Simulation summary

According to transition-state theory on optB88-vdW//r2SCAN+rVV10, the reaction O-[C3H9Si]* + WF6 → O-WF5* + [C3H9Si]F at a full inhibitor layer of (dimethylamino)trimethylsilane (bound by SiMe3(NMe2) + H* → SiC3H9* + C2H7N; 2.8 per nm²) on amorphous SiO₂ with 4.1 OH/nm² (cell footprint 1.45 nm², gas pressure set to 10 Pa) (remark: not checked against measurements; one patch of a glass that a learned potential made; the slab has a lower form; with estimated vibrations) has an activation energy for reaction out of the adsorbed state from the Arrhenius equation at 400 °C of 1.55 eV, a log10(k/s⁻¹) from the adsorbed state at 400 °C of -1.0, a log10(k_rev/s⁻¹) at 400 °C of 1.3 and a log10 of the reaction probability at 400 °C of -14.3.
At the rev-vdW-DF2 level, CH₃Cl* decomposition to CH₃* + Cl* over Mo/N-terminated β-Mo₂N(001) (remark: not checked against measurements) shows a reaction energy at infinite separation of the adsorbed species of -1.86 eV.